MACE-MPA-0 (machine-learned potential) predicts that tetragonal HfTaCoSi2 (I-4m2) (remark: without LO-TO splitting) has a highest optical phonon frequency at Γ of 570 cm⁻¹.
HSE06 hybrid DFT predicts that hexagonal LiO (P63/mmc) (+1.5% uniaxial strain along [1-100], other dimensions held) has an avg. NN distance rNN of 1.777 Å, a shortest Li–neighbor distance in the first coordination shell of 1.962 Å and a longest Li–X distance (X = first-shell neighbor) of 2.170 Å.